Calculations on Pd₃PtAu₄ (I4/mmm) with r²SCAN yield an electrons per atom (filled shells, Pd 4d) of 9.4, a band centre from the Fermi level (filled shells, Pd 4d) of -2.08 eV, an electrons per atom (filled shells, Pt 5d) of 9.2, a band centre from the Fermi level (filled shells, Pt 5d) of -2.29 eV, an electrons per atom (filled shells, Au 5d) of 9.7 and a band centre from the Fermi level (filled shells, Au 5d) of -4.05 eV.

With r²SCAN+rVV10, we obtain for C8H4Br2O2 (C2/c) an electrons per atom (filled shells, Br 4p) of 5.0 and a band centre from the valence band top (filled shells, Br 4p) of -3.09 eV.

With r²SCAN, we obtain for NiAgBi2 (P-3m1) an electrons per atom (filled shells, Ni 3d) of 9.0, a band centre from the Fermi level (filled shells, Ni 3d) of -1.75 eV, an electrons per atom (filled shells, Ag 4d) of 9.8, a band centre from the Fermi level (filled shells, Ag 4d) of -5.03 eV, an electrons per atom (filled shells, Bi 6s) of 1.9 and a band centre from the Fermi level (filled shells, Bi 6s) of -11.11 eV.

Calculations on Y₁₂Ni₅Al (Immm) with r²SCAN yield an electrons per atom (filled shells, Y 4d) of 2.1, a band centre from the Fermi level (filled shells, Y 4d) of -1.49 eV, an electrons per atom (filled shells, Ni 3d) of 8.9, a band centre from the Fermi level (filled shells, Ni 3d) of -2.04 eV, an electrons per atom (filled shells, Al 3p) of 2.7 and a band centre from the Fermi level (filled shells, Al 3p) of -1.46 eV.

With r²SCAN+U, we obtain for BaCoP₂O₇ (P2₁/c) an electrons per atom (filled shells, Ba 5p) of 5.9, a band centre from the valence band top (filled shells, Ba 5p) of -10.37 eV, an electrons per atom (filled shells, Co 3d) of 7.2, a band centre from the valence band top (filled shells, Co 3d) of -2.45 eV, an electrons per atom (filled shells, P 3p) of 1.1 and a band centre from the valence band top (filled shells, P 3p) of -5.67 eV.

Calculations on TlFeUSe3 (Cmcm) with r²SCAN+rVV10 yield an electrons per atom (filled shells, U 5f) of 3.0, a band centre from the Fermi level (filled shells, U 5f) of -0.95 eV, an electrons per atom (filled shells, Se 4p) of 4.5 and a band centre from the Fermi level (filled shells, Se 4p) of -3.52 eV.

Calculations on Sc₂Pt₂InAl₃ (Cm) with r²SCAN yield an electrons per atom (filled shells, Sc 3d) of 1.8, a band centre from the Fermi level (filled shells, Sc 3d) of -2.02 eV, an electrons per atom (filled shells, Pt 5d) of 9.0, a band centre from the Fermi level (filled shells, Pt 5d) of -4.12 eV, an electrons per atom (filled shells, In 5s) of 1.1 and a band centre from the Fermi level (filled shells, In 5s) of -6.29 eV.

With r²SCAN, we obtain for RbTaTeO6 (Imma) an electrons per atom (filled shells, Te 5p) of 1.2, a band centre from the valence band top (filled shells, Te 5p) of -5.62 eV, an electrons per atom (filled shells, O 2p) of 5.0 and a band centre from the valence band top (filled shells, O 2p) of -2.23 eV.

With r²SCAN, we obtain for Zr₂IrZn₆ (P3̄m1) an electrons per atom (filled shells, Zr 4d) of 3.5, a band centre from the Fermi level (filled shells, Zr 4d) of -1.93 eV, an electrons per atom (filled shells, Ir 5d) of 8.3, a band centre from the Fermi level (filled shells, Ir 5d) of -2.87 eV, an electrons per atom (filled shells, Zn 3d) of 9.9 and a band centre from the Fermi level (filled shells, Zn 3d) of -7.56 eV.

Calculations on C₇H₁₁NO₃S (Cc) with r²SCAN+rVV10 yield an electrons per atom (filled shells, N 2p) of 3.5, a band centre from the valence band top (filled shells, N 2p) of -3.85 eV, an electrons per atom (filled shells, S 3p) of 1.6 and a band centre from the valence band top (filled shells, S 3p) of -6.67 eV.

Calculations on RhPtGe₂ (P2₁/m) with r²SCAN yield an electrons per atom (filled shells, Ge 4p) of 2.6 and a band centre from the Fermi level (filled shells, Ge 4p) of -4.22 eV.

Calculations on B33 ZrNi (Cmcm) with r²SCAN yield an electrons per atom (filled shells, Zr 4d) of 3.1, a band centre from the Fermi level (filled shells, Zr 4d) of -2.26 eV, an electrons per atom (filled shells, Ni 3d) of 8.8 and a band centre from the Fermi level (filled shells, Ni 3d) of -2.42 eV.

With r²SCAN, we obtain for Sr₃Cu₄Ga₄ (Immm) an electrons per atom (filled shells, Cu 3d) of 9.8, a band centre from the Fermi level (filled shells, Cu 3d) of -3.10 eV, an electrons per atom (filled shells, Ga 4s) of 1.5, a band centre from the Fermi level (filled shells, Ga 4s) of -6.21 eV, an electrons per atom (filled shells, Ga 4p) of 2.8 and a band centre from the Fermi level (filled shells, Ga 4p) of -2.06 eV.

Calculations on CoNi₄Rh₄ (I4/mmm) with r²SCAN yield an electrons per atom (filled shells, Co 3d) of 7.6, a band centre from the Fermi level (filled shells, Co 3d) of -3.05 eV, an electrons per atom (filled shells, Ni 3d) of 8.7, a band centre from the Fermi level (filled shells, Ni 3d) of -2.12 eV, an electrons per atom (filled shells, Rh 4d) of 8.3 and a band centre from the Fermi level (filled shells, Rh 4d) of -2.95 eV.

With r²SCAN+rVV10, we obtain for SrSbAs (Cmm2) an electrons per atom (filled shells, Sb 5s) of 1.8, a band centre from the Fermi level (filled shells, Sb 5s) of -8.92 eV, an electrons per atom (filled shells, Sb 5p) of 3.7, a band centre from the Fermi level (filled shells, Sb 5p) of -2.34 eV, an electrons per atom (filled shells, As 4s) of 1.8 and a band centre from the Fermi level (filled shells, As 4s) of -10.77 eV.

With r²SCAN+rVV10, we obtain for (CS₂)(S₁₂) (R3̄m) an electrons per atom (filled shells, C 2p) of 3.1, an electrons per atom (filled shells, S 3p) of 4.1 and a band centre from the valence band top (filled shells, S 3p) of -3.21 eV.